Calculated properties

DFT-LDA run on TiSnPtSe6 (space group P3m1) (remark: doubtful: it includes the strain energy of another functional's geometry) finished: formation energy from the elements = -0.59 eV/atom
r²SCAN run on OsTeSe (space group P2/m, no. 10) finished: formation energy from the elements = -0.14 eV/atom
r2SCAN-L run on CuGaInO4 (space group R3m, no. 160) (remark: doubtful: it includes the strain energy of another functional's geometry) finished: formation energy from the elements = -1.50 eV/atom
vdW-DF3-opt2 run on MgAu5Hg2 (space group I4/mmm) finished: formation energy from the elements = -0.16 eV/atom
WC run on InAg7 (space group Fm-3m, no. 225) (remark: doubtful: it includes the strain energy of another functional's geometry) finished: formation energy from the elements = -0.03 eV/atom
MACE-MPA-0 (machine-learned potential) run on Co7LuCa2P3 (space group I-4m2, no. 119) finished: formation energy from the elements = -0.48 eV/atom
r²SCAN run on Hg4Zn2SSe5 (space group P3m1, no. 156) finished: formation energy from the elements = -0.41 eV/atom
r²SCAN run on SnMgCl6 (space group P312, no. 149) finished: formation energy from the elements = -1.43 eV/atom
GGA-PBEsol run on AuLaCd2Te4 (space group P2/m, no. 10) finished: formation energy from the elements = -0.51 eV/atom
PET-OMat-S (machine-learned potential) run on AlInY3N5 (space group R3m, no. 160) finished: formation energy from the elements = -1.16 eV/atom
DFT-LDA run on HgCd3S3Se (space group P4/mmm, no. 123) finished: formation energy from the elements = -0.46 eV/atom
r²SCAN run on Hf2S2SeTe (space group Cm) (remark: doubtful: it includes the strain energy of another functional's geometry) finished: formation energy from the elements = -1.55 eV/atom